LAK ΔSCF on r2SCAN geometries gives an O atom (of a hydroxyl; neighbours In at 2.20 Å (which has 4 O), In at 2.25 Å (5 O), In at 2.34 Å (6 O); H at 0.972 Å; 0.97 Å from the defect) at interstitial H (charge +1; as a hydroxyl; nearest metals In at 2.5 Å, In at 2.6 Å, In at 2.7 Å, Zn at 2.9 Å and Ga at 3.2 Å) in low-density a-InGaZnO4 (ρ = 4.75 g/cm³) (remark: a learned potential made the glass; without the cell's charged background, about 0.2 eV higher per unit of positive charge) a ΔEB(O 1s) with respect to the pristine-film O average of 2.38 eV.

HSE06 ΔSCF on r2SCAN geometries predicts that Ge on Si's site next to interstitial F in α-quartz SiO2 in P3221 (charge -1, atom: O with 1 Si at 1.62 Å and 1 Ge at 1.79 Å, 1.8 Å from the defect) (remark: such values missed their lab check) has an O 1s core-level shift relative to the perfect crystal of -1.89 eV.